Simulation summary

Formula; Functional; Remark; Common logarithm of the desorption rate coefficient k_des in s⁻¹ at 200 °C; Common logarithm of the desorption rate coefficient k_des in s⁻¹ at 300 °C; Common logarithm of the desorption rate coefficient k_des in s⁻¹ at 400 °C
c-C(CH2CH3)CH2CH2CH2CH/Mo(110); detailed balance with unit sticking on r2SCAN+rVV10//rev-vdW-DF2; the same calculation in rev-vdW-DF2 missed its lab check on binding energies; -2.9; 0.8; 3.4